crystal, symmetry, case, method, remark, result
a-In–Ga–Zn–O with cation ratio In:Ga:Zn = 4:1:1, -, "Ga atom (neighbours O at 1.80, 1.83 and 1.90 Å; H at 1.69 Å; nearest metal Zn at 2.87 Å; 1.6 Å from the defect) at an O vacancy holding one H (charge +1; as H on metal; the missing O was bonded to 2 In, 1 Ga and 1 Zn; nearest metals Ga at 1.6 Å, Zn at 2.1 Å, In at 2.4 Å, In at 2.5 Å and Ga at 3.2 Å)", LAK ΔSCF on r2SCAN geometries, "not checked against measurements; a learned potential made the glass; without the cell's charged background, about 0.2 eV higher per unit of positive charge", Ga 2p core-level shift (CLS) from the mean Ga binding energy in the pristine film 0.07 eV
GaP (F-43m) with Ge on 6.25% of the Ga sites (1.5×10²¹ cm⁻³), -, "periodic array of neutral dopants, at the undoped r2SCAN lattice, no spin-orbit coupling", TASK on r2SCAN geometries, not checked against measurements; its carriers are neither clearly free nor bound, magnetic moment per impurity atom 0.62 Bohr magnetons; magnetisation projected onto the Ge atom 0.12 Bohr magnetons; spin magnetic moment on the atoms coordinating Ge 0.18 Bohr magnetons
anatase TiO2(001) hydroxylated to 4.7 terminal OH groups/nm², -, "C atom (in C2H7O3Ti; bonded to 3 H and O; one of 2 alike) of the adsorbed product of the step O-Ti(OMe)3* + H2O → O-Ti(OH)(OMe)2* + MeOH (earlier: Ti(OMe)4 monomer binds at O-H and loses OMe as MeOH), at a coverage of 0.78/nm²", r2SCAN+rVV10, the real surface's full reconstruction is left out; the product may have lower forms, "carbon–hydrogen bond length 1.09 Å; carbon–oxygen bond length 1.41 Å; height along the surface normal, measured from the adsorbate-free slab's topmost heavy atom 2.7 Å"
an extra Fe atom in amorphous Al2O3, -, "charge +2, Fermi level at mid-gap, mean over cells' lowest sites", r2SCAN+rVV10 on r2SCAN geometries, not checked against measurements; a learned potential made the glass; the glass settled further in some cells, dissolution energy relative to bulk Fe 0.98 eV; dissolution energy with respect to a free Fe atom -3.90 eV
H-terminated Ge(100)-(2×1) (one H per dimer atom), -, "C atom (in C2H5Zn; bonded to 2 H, C and Zn) of the adsorbed product of the step Ge-H* + ZnEt2 → Ge-ZnEt* + C2H6, at a coverage of 0.78/nm²", PBEsol ΔSCF on r2SCAN+rVV10 geometries, not checked against measurements; the product may have lower forms, "C 1s CLS relative to C bonded to 2 H, C and Zn in gas-phase DEZ -1.09 eV"
InGaZnO4, -, "recoiling O atom, layered, Ga/Zn-ordered structure, axes b < a < c, bonded to 2 Ga and 2 Zn, 182-atom cell at 0 K, kicked about 3° off the line of one of its bonds, away from that neighbour, 62° from pointing at a bonded neighbour, 102° from the c axis, on a line that passes 1.0 Å from the O atom 4.2 Å ahead, one trajectory after a recoil of 15.7 eV", PBEsol on r2SCAN geometries, not checked against measurements, stored energy of the relaxed damage 5.31 eV
"GaN(10-10) with one NH2 on each top Ga and one H on each top N, after 2.0 NH2 per nm² are replaced by Br", -, cell area 0.99 nm², HSE06//r2SCAN+rVV10, -, "vacuum level shift relative to the unmodified surface, referenced to the electrostatic potential deep in the slab 0.87 eV"
"SiH2I2/β-Si3N4(0001) adsorption system, bare surface", -, 0.67 intact molecules per nm², r2SCAN+rVV10, "the surface is metastable, as it has a lower form; at best metastable, as a reacted form is lower in r2SCAN+rVV10", "q_ads (Bader, net) 0.21 e; adsorption-induced change in vacuum level, ΔE_vac -1.10 eV"
hydroxylated (-111) face of monoclinic-phase ZrO2 bearing 4.5 bridging OH groups per square nanometer, -, "C atom (bonded to 3 C and Ru; one of 2 alike) of intact adsorbed Ru(EtCp)2, at a coverage of 0.75/nm²", HSE06 ΔSCF on r2SCAN+rVV10 geometries, not checked against measurements, core-level C 1s binding-energy shift (relative to C bonded to 3 C and Ru in gaseous Ru(EtCp)2) -0.37 eV
reaction Al(C2H5)3* + ZrCpCl3* → Al(C2H5)3Cl* + ZrCpCl2* on Al-terminated D023-ZrAl3(110), -, -, harmonic transition-state theory on r2SCAN+rVV10//rev-vdW-DF2, the same calculation in rev-vdW-DF2 missed its lab check on barriers, log10 of the forward reaction rate per site in s⁻¹ at unit coverages and 200 °C 3.4; log10 of the forward reaction rate per site in s⁻¹ at unit coverages and 300 °C 5.1; log10 of the forward reaction rate per site in s⁻¹ at unit coverages and 400 °C 6.3; base-10 logarithm of the per-site reverse rate constant in s⁻¹ at 300 °C and unit coverages 4.5
CuPd, Pm-3m, "decohesion between adjacent (100) planes, interlayer spacing 1.49 Å at the cut, Cu termination on one face and Pd on the other", RPBE on rescaled r2SCAN geometries, not checked against measurements, "relaxed cleavage energy (sum over both faces, 1×1 cell) 2.76 J/m^2; unrelaxed cleavage energy (total for both faces) 2.78 J/m^2; critical stress σc for rigid cleavage, estimated at the r²SCAN peak-stress opening 18.4 GPa"
C-type scandium sesquioxide, -, "interstitial Sn, ground-state configuration along the migration path", PBEsol, a rival form or path lies close; not checked against measurements, "algebraically smallest eigenvalue of Pij, the elastic dipole tensor, in the +4 charge state with EF at the valence-band edge (positive if the crystal expands) 16.4 eV; middle eigenvalue of the elastic dipole tensor, charge state +4, EF at the valence band maximum (positive for lattice expansion) 17.8 eV; P_max(q = +4, EF = E_VBM), largest eigenvalue of the elastic dipole tensor (positive = expansion) 21.5 eV"
CoCl2(10-14) with one added CoCl2 unit, -, "reaction Co(NMe2)* + Cl* + HNMe2(g) → Co(NMe2)2* + HCl(g) at the added Co atom (originally bonded to 4 Cl), 1.49 nm² cell", HSE06-D3(BJ)//r2SCAN+rVV10, not checked against measurements, ΔE_rxn for the ligand-uptake step 0.60 eV
F solute at the hcp Ru (21-31) twin boundary, -, 1.07 solute atoms/nm², RPBE, the same calculation in r2SCAN missed its lab check, "E_seg at the most stable site (reference: most stable site in bulk Ru, negative = bound) -2.03 eV"
"hydroxylated monoclinic HfO2(-111), with 2.3 terminal OH and 2.3 bridging OH per nm²", -, "N atom (bonded to 2 C and Hf; one of 4 alike) of intact adsorbed Hf(NEt2)4, coverage 0.57 per nm²", HSE06 ΔSCF on r2SCAN+rVV10 geometries, "its lab check passed, but had no case like this; at best metastable, as a reacted form is lower", "EB(N 1s) (adsorbate-free surface E_vac = 0, calibrated to one experimental line) 401.97 eV"
gaseous MoO2(OMe)2, -, name: dimethoxodioxomolybdenum, G0W0@ωB97X-D3(BJ)//ωB97X-D3(BJ), not checked against measurements, "electron binding energy of occupied level 13, numbered downward from the highest with degenerate levels taken together 31.0 eV"
quartz-type germanium(IV) oxide, -, "interstitial H adjacent to interstitial H, charge 0, C2 symmetry, local vibrational mode: the highest of 5, mainly a stretch of H-H", r2SCAN, -, mode kinetic energy fraction on one of the two defect H atoms 0.50; proportion of the vibrational mode's kinetic energy carried by the other atom of the defect's H pair 0.50; angle of the mode eigenvector to the crystallographic c axis at the second of the defect's two hydrogen atoms 89 deg
cubic TaN(100) + 5.2 F/nm² (adsorbed on the bare surface), -, "removal of one surface atom as TaF(g), cell area 0.77 nm²", RPBE//r2SCAN+rVV10, not checked against measurements; an upper bound; r2SCAN+rVV10's magnetism here may be an artefact; the starting surface has a lower form, "lowest removal energy found among the sites, with any ligands supplied by the surface 6.58 eV"
a-In–Ga–Zn–O with cation ratio In:Ga:Zn = 5:1:3, -, "O atom (bonded to 2 In, 1 Ga and 1 Zn at 1.88 to 2.26 Å), quenched, defect-free, sample ID 5", HSE06 on r2SCAN geometries, such values missed their lab check; a learned potential made the glass, oxygen-17 quadrupolar coupling C_Q 3.55 MHz
"dissociation of adsorbed SiHCl3 into adsorbed SiHCl2 and adsorbed Cl on Ni-terminated δ-Ni2Si(100), axes ordered b < a < c, at a PF3 precoverage of 2.9 nm⁻²", -, A = 1.05 nm², harmonic transition-state theory on RPBE//rev-vdW-DF2, "the layer rearranges into a higher form than its reference, and a lower one may exist", "base-10 logarithm of the per-site reverse rate constant in s⁻¹ at 300 °C and unit coverages 3.0; log10 γ (reaction probability per gas-phase collision with the surface, no blocking by the layer, 300 °C) -10.7"
the aqueous cleavage of the Ti-N bond of Ti(OH)3-NHTi(OH)3 (a cluster model of the oxidised surface of a nitride of Ti) by acetic acid, -, "3 further explicit waters, etchant at 1 mol/L, a path on which the metal first binds the new group", ωB97M-V/SMD//B3LYP-D4, "this method missed its lab check; no saddle was found, so a constrained structure stands in for it; includes the metal's uptake of water; the metal may hold too few waters; forms with a further bridge, which can be much lower, were left out", G(TS2) − G(separated reactants) for the Ti–N bond-breaking step at 25 °C -28.7 kJ/mol
"gallium zinc oxide (amorphous, 2 Ga per 1 Zn)", -, "O atom (bonded to 1 Ga and 2 Zn; to 2 Ga and 2 Zn without the defect; 1.62 Å from the defect) at interstitial H (charge +1; as a hydroxyl; nearest metals Ga at 2.3 Å, Ga at 2.4 Å, Ga at 2.6 Å, Zn at 2.6 Å and Zn at 3.0 Å)", r2SCAN, "not checked against measurements; a learned potential made the glass; without the cell's charged background, about 0.2 eV higher per unit of positive charge; with the core hole its sign may differ", "ΔEB(O 1s, initial state) with respect to the pristine-film O average 0.21 eV; initial-state oxygen 1s core-electron binding energy minus that of the same atom without the defect 0.39 eV"
water attack facilitated by NH3(aq) on the SiN_x model cluster Si(OH)3-NHSi(OH)3 with rupture of the Si–N bond, -, "associative pathway, 3 additional explicit waters, etchant concentration 1 mol/L", r2SCAN-D4/SMD//B3LYP-D4, this method missed its lab check; ωB97M-V's Si-N barriers are far below those from measured etch rates, maximum Gibbs energy rise from the reactants or any minimum to a later transition state at 25 °C 47.4 kJ/mol; log10 of the Eyring rate constant per bond (s⁻¹) at 25 °C and 1 M etchant 4.5
bilayer of GaSe-type GaInS2 (S-Ga-In-S from the bottom) on PtSe2 midway between AbC AbbA and AbC BccB stacking, -, "stacking sequence read from the bottom up, capital letters denote anions, lattice-matched by strain", optB86b-vdW, not checked against measurements, change in electrostatic potential from the bottom vacuum to the top vacuum -280.7 mV
amorphous WO3, -, "reaction W-O + NH3 → W-NH2 + H-O of one molecule with one W-O bond, lowest found in a search over such bonds", r2SCAN+rVV10, "barely checked against measurements; a learned potential made the glass; its cells are open ones, with large voids; probably about 0.2 eV too low, to judge by coupled cluster on molecules; the search is unsure in glasses with a metal", energy of the activated complex relative to the free gas and the bare glass -0.68 eV
a-In–Ga–Zn–O with cation ratio In:Ga:Zn = 3:2:1, -, "Zn atom (neighbours O at 1.97, 2.02, 2.05, 2.14 and 2.16 Å; nearest metal In at 2.84 Å), quenched, defect-free, sample ID 4", r2SCAN, not checked against measurements; a learned potential made the glass, "ΔEB(Zn 1s, initial state) with respect to the pristine-film Zn average -0.04 eV"
reaction Cu(hfac)(vtms)* → Cu(CF3C(O)CC(CF3)O)(vtms)* + H* on Cu(111), -, "hfac: hexafluoroacetylacetonate, vtms: vinyltrimethylsilane, SiC5H12", RPBE//rev-vdW-DF2, "the reactant is unbound in this method, so this means little", activation energy from the adsorbed reactant 2.83 eV
a-Al2O3 on (-201)-oriented β-Ga2O3, -, Ga atom (bonded to 3 O at 1.88 to 2.08 Å and 1 Ga at 2.61 Å; 1.5 Å from the defect's centre; 0.7 Å into the β-Ga2O3 from the interface) at an O vacancy (charge 0; 0.8 Å into the β-Ga2O3 from the interface) in a stack, PBEsol ΔSCF on HSE06 geometries, atoms' shifts narrowly missed their lab check; one small model of the interface; the glass has partly ordered, "Ga 2p CLS vs. the same atom with the defect absent -0.77 eV; Ga 2p ΔBE, initial-state part (with defect minus without, same atom) -0.11 eV; final-state (screening) contribution to the Ga 2p binding energy shift relative to the same atom in the defect-free structure -0.66 eV"
"hydroxylated α-Al2O3(0001), with 15.3 bridging OH per nm²", -, "surface O atom (bonded to H and 2 Al, and to In of the adsorbate; donating 2 H bonds to O; 0.2 Å above the adsorbate-free surface's top heavy atom) beside intact adsorbed In(acac)3, coverage 0.73 per nm²", r2SCAN+rVV10, -, oxygen–hydrogen bond length 0.99 Å; shortest O–Al bond length 1.90 Å; distance from O to its farthest bonded Al neighbor 2.16 Å; bond length between surface O and adsorbate In 2.22 Å; shortest H···acceptor distance for H-bonds donated to O 2.04 Å
N vacancy near the heterointerface of Al0.5Ga0.5N grown pseudomorphically on GaN(0001), -, "GaN side of interface 1, the Ga-face (0001) of GaN facing Al0.5Ga0.5N, 4.2 Å in, 4 Ga neighbours", HISS, one site in one model; the same calculation in HSE06 missed its lab check, effective correlation energy U for defect charge q = +2 -0.06 eV; effective correlation energy U for defect charge q = +1 2.75 eV; effective correlation energy U for defect charge q = 0 0.05 eV
a-In–Ga–Zn–O with cation ratio In:Ga:Zn = 1:1:2, -, "O atom (bonded to 1 In, 1 Ga and 1 Zn; 2.61 Å from the defect) at an O vacancy (charge +2; the missing O was bonded to 2 In and 2 Zn; nearest metals Zn at 1.8 Å, In at 2.3 Å, In at 2.3 Å, Zn at 2.8 Å and Ga at 3.3 Å)", LAK on r2SCAN geometries, such values missed their lab check; a learned potential made the glass, oxygen-17 quadrupolar coupling C_Q 4.09 MHz
glassy HfOF2, -, "ligand transfer F* + SiCl2(CH3)2 → Cl* + SiFCl(CH3)2, which hands Cl to a top Hf atom (originally bonded to 6 F), cell area 1.39 nm²", rev-vdW-DF2//r2SCAN+rVV10, not checked against measurements; one site of one small amorphous model, "adsorption energy of the reactant in the initial state, negative when bound -0.70 eV; net reaction energy including product desorption, relative to the separated reactants -0.16 eV; reaction energy to the adsorbed products, referenced to the separated reactants, excluding desorption -0.53 eV; E_des of the gaseous product 0.38 eV"